{"formula": "LaNbS4", "sg": "I-4m2, No. 119", "xc": "DFT (PBEsol)", "ρ [g cm⁻³]": 3.633, "average nearest-neighbor distance [angstrom]": 2.470, "a [angstrom]": 5.034, "c-axis length [angstrom]": 12.99, "La-site bond length averaged over the 6 nearest neighbours [angstrom]": 2.786}
{"formula": "AlPb2NbO6", "sg": "I4mm, No. 107", "case": "Amm2 ordering, 100% unlike pairs", "xc": "DFT (PBE)", "ρ [g cm⁻³]": 8.440, "a [angstrom]": 5.596, "c-axis length [angstrom]": 7.919}